## triclinic Li4Ta7Nb5O32 [P1, No. 1]
r²SCAN+rVV10 results
mixing enthalpy with respect to P21/c LiNb3O8 and P21/c LiTa3O8: -0.530 meV atom⁻¹